First-principles data

compound	space group	method	maximum local magnetic moment [μ_B]	μ_0M_s [T]	energy by which FM order is favored over the best competing order [meV per magnetic atom]
tetragonal RbNiAuF6	I-4, no. 82	r2SCAN+U	1.66	0.00	-10.3